Calculated properties

## amorphous In-Ga oxide (In:Ga = 2:1), O atom (neighbours Ga at 1.84 Å (which has 3 O), Ga at 1.85 Å (4 O), In at 2.23 Å (5 O); 2.95 Å from the defect) at an O vacancy (charge +1; the missing O was bonded to 1 In and 2 Ga; nearest metals Ga at 1.8 Å, Ga at 2.1 Å, In at 2.3 Å, In at 3.1 Å and In at 3.5 Å)
r2SCAN meta-GGA results
remark: not checked against measurements; a learned potential made the glass; it may ionize in a larger cell; this form is never the stable one in HSE06
oxygen-17 isotropic hyperfine coupling (HFC): -47.9 MHz
¹⁷O HFC tensor principal value of least magnitude: -38.8 MHz
¹⁷O hyperfine coupling A_yy (intermediate-magnitude principal value): -38.9 MHz
largest-magnitude principal component of the oxygen-17 hyperfine interaction: -65.9 MHz